Crystal & Space group & Case & Theory & Result \\
\hline
triclinic InPS3Se & P1 & +3% [001] uniaxial strain & DFT (r2SCAN) & cell volume per atom 26.3 Å³ per atom \\
orthorhombic Co6Zn3Si2Ge & Cmmm & - & MACE-MPA-0 (machine-learned potential) & Voigt–Reuss–Hill shear modulus 74.37 GPa; E_VRH 196.6 GPa; maximum phonon frequency at Γ (simulation cell) 349.5 cm^-1; enthalpy of mixing ΔH_mix from the P4/mmm end members Co2ZnSi and Co2ZnGe 6.959 meV per atom; VRH Poisson's ratio 0.322; longitudinal sound speed in the polycrystalline material 5.874 km/s \\